DFT results

formula	symmetry	case	functional	remark	result
Y2C3N6	#167	Bi_Y defect, substitution level 1/8	DFT-r2SCAN	-	lattice parameter a 6.486 Å; lattice parameter c 29.75 Å; average bond length at the dopant site (6 nearest neighbors) 2.440 Å; change in average atomic volume 1.104 %
Sn3Ge4Te7	#8	Pb_Sn defect (site 3 of 3), substitution level 1/12	DFT-PBEsol	doubtful: the cells may differ in a second way, such as a distortion that only some of them made, so their differences needn't come from the stated change	lattice parameter a 7.504 Å; b lattice parameter 4.275 Å; lattice parameter c 24.79 Å; change in average atomic volume -0.135 %
CoHfSi	#139	-	DFT-r2SCAN	-	lattice parameter a 3.699 Å; lattice parameter c 12.71 Å; ρ 10.14 g/cm3; mean distance to the closest neighbouring atom 2.449 Å; smallest interatomic separation 2.318 Å
Sn2InCdSr4	#25	-	DFT-r2SCAN	-	lattice parameter a 4.739 Å; b lattice parameter 4.888 Å; lattice parameter c 12.29 Å; ρ 4.755 g/cm3; mean distance to the closest neighbouring atom 3.230 Å; average distance between Sn and its 2 nearest neighbours 2.955 Å